Simulation summary

Task: estimate the r2SCAN+rVV10 result for TiTe₃ [P2₁/m].
Answer: V/N 27.4 Å3/atom

Task: estimate the r2SCAN+U, with HSE06's ε∞ result for ScV₂O₆ [Cm].
Answer: max. Gamma-point phonon frequency (incl. LO/TO splitting) 928 cm-1 and maximum refractive index n over all polarization directions 2.51

Task: estimate the r2SCANh result for ZnGaPS [R3m].
Answer: net magnetic moment μ 0.00 μB per atom

Q: What does r2SCAN's bands fitted to HSE06's (with spin-orbit coupling) give for SrTiGeO₅ [P2₁/c]?
A: The band gap used in the calculation (HSE06 with spin-orbit coupling) is 4.58 eV.

Task: estimate the r2SCAN+rVV10 result for the (100) surface of Rb2Cd2Si2O7 [C2/c].
Answer: γ_surf 0.64 J m⁻²

Q: What does r2SCAN+rVV10 give for GdH₂Cl [R3̄m]?
A: The exfoliation energy is 14.2 meV/Å².

Task: estimate the DFT (r2SCAN) result for the (01-12) surface of Cu3InTe4 [P3m1] (remark: perhaps lowered by a distortion).
Answer: γ_surf 0.20 J m⁻²

Q: What does PBEsol, with independent particles give for AcMgPb [I4/mmm] (gap: HSE06, wavelength: 365, period: 100, width: 30, height: 150)?
A: The thin-film refractive index (n) at λ = 365 nm is 2.17 and the k_film(365 nm) is 3.31.